Calculated properties

Compound & System & Method & Remark & Result \\
\hline
the fcc Ir(111) / 3.5 B atoms per nm² / fcc Ir(111) junction & listed from the bottom up, close-packed rows parallel, the two leads aligned & DFT (PBEsol) & the same calculation in r2SCAN missed its lab check; an idealized interface & lowest work of separation over all cuts 5.12 J/m^2 \\
(30-35)/(30-35) symmetric tilt interface with common [1-210] axis between two grains of hcp Ru & - & RPBE & not checked against measurements & interfacial work of separation 4.29 J/m^2 \\
Σ21 (111) twist grain boundary in fluorite NiSi2 & - & r2SCAN meta-GGA & not checked against measurements & interfacial work of separation 1.54 J/m^2 \\
[010] symmetric tilt grain boundary with (105) boundary plane in C11b MoSi2 & - & DFT (PBEsol) & not checked against measurements & interfacial work of separation 3.66 J/m^2 \\